Pd3Zn (space group Pm-3m), -1.5% biaxial strain in the (001) plane | WC | density of states within about 0.2 eV of the Fermi level: 1.010 states/eV per atom | mean Fermi velocity: 3.570 10⁵ m/s | energy relative to the unstrained cell: 2.194 meV/atom | mean in-plane stress, positive in tension: -1.734 GPa